Formula & Space group & System & Functional & Result & measured \\
\hline
wurtzite cadmium sulfide & P6_3mc, No. 186 & - & PBE+D3 & calculated band gap 1.4 eV & band gap 2.4 eV (295 K) \\
Cu2FeTiSe4 & I-42m, No. 121 & - & GGA-PBEsol & volume 21 Å³/atom & - \\
TiVO4 & Cmmm, No. 65 & (010)-plane biaxial strain: -0.5% & PET-OMat-S (machine-learned potential) & volume 10 Å³/atom & - \\
Co3Rh & P-6m2, No. 187 & - & LDA & density of states within about 0.2 eV of the Fermi level 1.277 states/eV per atom; mean Fermi velocity 2.658 10⁵ m/s; spin polarisation near the Fermi level -6.02 %; largest spin moment on one atom 1.631 μB & - \\